Computed values

Crystal, Space group, Theory, Result
CsVSb, P4/nmm, r2SCAN+rVV10, density of states N(E) averaged over approximately E_F ± 0.2 eV 0.755 states/eV per atom; largest local magnetic moment (spin contribution) 1.688 μ_B
CoAu₅In₂, No. 25, MACE-MPA-0 (machine-learned potential), volume 18.0 Å³ per atom
Ge₇C, No. 25, PBEsol, volume 19.6 Å³ per atom
Ba₂CaTe₃, No. 164, r²SCAN, volume 40.0 Å³ per atom
InHgGaF6, P312, r²SCAN, volume 16.9 Å³ per atom
Nb3Ru, Pm-3n, r²SCAN, density of states N(E) averaged over approximately E_F ± 0.2 eV 0.666 states/eV per atom
Cu3AsS4, P-43m, HSEsol, density of states N(E) averaged over approximately E_F ± 0.2 eV 0.109 states/eV per atom
MnTiBr₆, No. 148, PBEsol, heat of formation -1.11 eV/atom